First-principles data

| crystal | symmetry | method | remark | result | experimental value |
|---|---|---|---|---|---|
| NiCoIrSi6 | Imm2, no. 44 | DFT (PBE) | doubtful: it includes the strain energy of another functional's geometry | formation energy per atom -0.45 eV per atom | - |
| α-Ge3N4 | - | DFT (PBEsol) | - | static relative permittivity 10.0 | Ge3N4 (amorphous): static permittivity = 8 (film, vapor deposited, average over growth temperatures) |